r²SCAN+rVV10 gives a slab model of the orthorhombic Pca21 Hf0.5Zr0.5O2 (111) surface (free-standing, 3 cation layers) (polar axis c, Hf and Zr in alternate planes, with 1 × (F⁻ added on the positive face and O replaced by F on the negative face) per 45 Å² cell) (remark: not checked against measurements) an average bond distance in metal layer 1 counting from the positively polarised surface of 2.122 Å, an average bond distance in metal layer 2 counting from the positively polarised surface of 2.138 Å and an average bond distance in metal layer 3 counting from the positively polarised surface of 2.116 Å.
r²SCAN+rVV10 gives a slab model of the orthorhombic Pca21 ZrO2 (001) surface (free-standing, 7 cation layers) (polar axis c, bare, faces named by its polarization as cut) (remark: not checked against measurements; the film left that phase as it relaxed, and what it became depends on the search) an average bond distance in metal layer 1 counting from the positively polarised surface of 2.049 Å, an average bond distance in metal layer 2 counting from the positively polarised surface of 2.103 Å, an average bond distance in metal layer 3 counting from the positively polarised surface of 2.133 Å, an average bond distance in metal layer 4 counting from the positively polarised surface of 2.136 Å, an average bond distance in metal layer 5 counting from the positively polarised surface of 2.135 Å and an average bond distance in metal layer 6 counting from the positively polarised surface of 2.127 Å.
r²SCAN+rVV10 predicts that a free-standing slab model of the (110) surface of polar orthorhombic Pmn2_1 HfO2 containing 5 cation layers (indexed on a 3.4 × 5.1 × 3.8 Å cell, at -1.5% biaxial strain, bare) (remark: not checked against measurements) has an average bond length in cation layer 1 from the surface (averaged over both surfaces) of 2.107 Å, an average bond length in cation layer 2 from the surface (averaged over both surfaces) of 2.116 Å and an average bond length in cation layer 3 from the surface (averaged over both surfaces) of 2.117 Å.